DFT results

Calculations on the (103) surface plane of orthorhombic Ni3Al2Si3 [Pmmn] (without spin polarization) with r²SCAN yield a surface energy of 1.61 J/m2.
When CaO (Fm-3m) is measured, the formation enthalpy is -634.29 kJ/mol (298 K). Calculations on quicklime (without spin polarization) with r²SCAN yield an energy of formation of -3.22 eV/atom.
Calculations on triclinic NaGdTi16Ge14O48 [P1] with r2SCAN+U+rVV10 (remark: the magnetic order is undecided) yield a largest atomic moment of 6.85 μB, a magnetisation of 0.08 T and a lead of parallel spins over the best other order of 0.0 meV per magnetic atom.
Calculations on monoclinic La8Ga16O35Se [C2/m] with r2SCANh yield a calculated band gap with spin-orbit coupling of 3.63 eV and an energy above competing phases of 110 meV/atom.
With r²SCAN, we obtain for monoclinic NaNiSi2O6 [C2/c] a volume of 10.3 Å³/atom.
Calculations on tetragonal ZnGa2GeP4 [I-4] with r2SCAN+rVV10 yield an energy of formation of -0.39 eV/atom.
Calculations on CsBaSiTe3 [C2/m] with r²SCAN yield a density of 4.09 g/cm³, an energy above competing phases of 12 meV/atom and a cohesive energy of 3.52 eV/atom.
With r²SCAN, we obtain for the (331) surface plane of pyrochlore gadolinium pyrogermanate (remark: may be polar) a surface energy of 1.43 J/m2.